Q: What does r2SCAN meta-GGA give for TaBa2O4 (space group I4/mmm)?
A: The one-dimensional rms displacement of Ba atoms at 0 K is 0.036 Å, the one-dimensional rms displacement of Ta atoms at 0 K is 0.026 Å and the one-dimensional rms displacement of O atoms at 0 K is 0.059 Å.

Task: estimate the r2SCAN meta-GGA result for Cu2BiLaO2Se2 (space group P4mm).
Answer: average LO phonon energy 27 meV

Q: What does r2SCAN meta-GGA give for Cu6SnWSe8 (space group F-43m)?
A: The single-crystal elastic constant C11 is 73.3 GPa, the single-crystal elastic constant C12 is 43.1 GPa and the single-crystal elastic constant C44 is 28.5 GPa.

Q: What does r²SCAN+rVV10 give for SnZnCu2Te2Se2 (space group Fmm2) (absolute temperature 300 K)?
A: The lattice thermal conductivity along the a axis is 7.3 W/m-K, the lattice thermal conductivity along [010] is 7.3 W/m-K and the lattice thermal conductivity along [001] is 6.0 W/m-K.

Task: estimate the r2SCAN meta-GGA result for Ca2MgRuO6 (space group P21/c).
Answer: Ca a-axis RMS displacement at 298 K 0.087 Å, b-axis RMS displacement of Ca at 298 K 0.083 Å, rms thermal displacement of Ca atoms parallel to c at 298 K 0.087 Å, Mg a-axis RMS displacement at 298 K 0.071 Å, b-axis RMS displacement of Mg at 298 K 0.070 Å and rms thermal displacement of Mg atoms parallel to c at 298 K 0.069 Å

Q: What does r²SCAN with spin–orbit coupling give for conduction-band electrons in SbO5As (space group P212121)?
A: The peak relaxation-time-normalized power factor at 300 K is 2.7 ×10¹⁰ W/(m K² s), the peak relaxation-time-normalized power factor at 600 K is 7.4 ×10¹⁰ W/(m K² s) and the peak relaxation-time-normalized power factor at 900 K is 13 ×10¹⁰ W/(m K² s).

Q: What does HSE06 with spin–orbit coupling give for positive charge carriers (holes) in Ga4CdAs4Se (space group R3m)?
A: The thermoelectric power (TEP) at 900 K with doping of 1e+18 per cubic centimetre is 588 μV K⁻¹, the thermoelectric power (TEP) at 900 K with doping of 1e+19 per cubic centimetre is 396 μV K⁻¹, the thermoelectric power (TEP) at 900 K with doping of 1e+20 per cubic centimetre is 220 μV K⁻¹ and the thermoelectric power (TEP) at 900 K with doping of 1e+21 per cubic centimetre is 101 μV K⁻¹.

Q: What does r²SCAN with spin–orbit coupling give for SnNS (space group P21/c)?
A: The intrinsic electrical conductivity divided by the relaxation time at 900 K is 0.00093 ×10¹⁸ per Ω m s.

Q: What does r²SCAN and r²SCAN+rVV10 give for Mo2WS6 (space group P3m1) (remark: signs depend on the cell's orientation)?
A: The r22^ion is 0.01 pm/V, the r51^ion is 0.00 pm/V, the r13^ion is 0.00 pm/V and the r33^ion is 0.01 pm/V.

Q: What does r²SCAN+U give for Sr6MnInB6O18 (space group P-1) (absolute temperature 300 K)?
A: The lattice component of thermal conductivity (κl) is 2.4 W/m-K, the monoisotopic lattice thermal conductivity is 2.4 W/m-K, the κph with boundary scattering for 100 nm grains is 1.9 W/m-K, the lattice thermal diffusivity is 1.0 mm²/s, the volumetric heat capacity at constant volume is 2.34 MJ/(m³ K) and the heat-capacity-weighted anharmonic phonon linewidth as a percentage of frequency is 2.4.

Task: estimate the r²SCAN+rVV10 and r²SCAN result for GaSr3Na3P4 (space group P63mc).
Answer: ν of the strongest IR band 196 cm⁻¹, IR intensity of the most intense mode 1123 km/mol, summed IR intensity ΣI_IR 4339 km/mol and highest polar LO phonon frequency 329 cm⁻¹

Task: estimate the r2SCAN meta-GGA result for ordered MgTe0.8Se0.2 (space group P3m1).
Answer: refractive index n⊥ for polarisation normal to c 2.196 and refractive index nc (E ∥ c) 2.220

Q: What does r2SCAN meta-GGA give for WAl2O6 (space group P42/mnm)?
A: The F_vib(50 K) is 84 meV/atom, the F_vib(100 K) is 83 meV/atom, the F_vib(200 K) is 78 meV/atom, the F_vib(298 K) is 67 meV/atom, the F_vib(600 K) is 1 meV/atom and the F_vib(1000 K) is -139 meV/atom.

Q: What does r2SCAN meta-GGA give for VYOSe2 (space group C2/m) (absolute temperature 300 K)?
A: The frequency at which the normalised accumulated lattice thermal conductivity for 100 nm crystallites reaches 50% is 74 cm⁻¹ and the frequency at which the normalised accumulated lattice thermal conductivity for 100 nm crystallites reaches 90% is 166 cm⁻¹.

Q: What does r2SCAN meta-GGA give for beta-OsP4 (space group P-1)?
A: The cell volume per atom is 15.7 Å3/atom.

Q: What does r2SCAN meta-GGA give for epsilon-Mn4N (absolute temperature 600 K)?
A: The frequency ω at which the normalized cumulative κL reaches 50% is 120 cm⁻¹ and the frequency ω at which the normalized cumulative κL reaches 90% is 205 cm⁻¹.